DFT results

With r2SCAN, we obtain for oxygen migration along a Σ5 [001](210) symmetric tilt grain boundary of bcc-Nb (remark: this method missed its lab check) an O interstitial migration barrier along [001] of 1.09 eV and an O interstitial migration barrier along [1-20] of 1.54 eV.
Calculations on diffusion of O along the Σ9 (114)[1-10] symmetric tilt grain boundary of fcc Cu with RPBE (remark: the same calculation in r2SCAN missed its lab check) yield an O interstitial migration barrier along [1-10] of 0.37 eV and an O interstitial migration barrier along [22-1] of 0.90 eV.
With RPBE, we obtain for grain boundary diffusion of O in bcc Mo along the Σ3(111)[1-10] symmetric tilt boundary (remark: the same calculation in r2SCAN missed its lab check) an O interstitial migration barrier along [1-10] of 1.45 eV and an O interstitial migration barrier along [11-2] of 1.45 eV.
Calculations on lattice diffusion of O in fcc Au with r2SCAN (remark: this method missed its lab check) yield a migration barrier of interstitial O of 0.57 eV.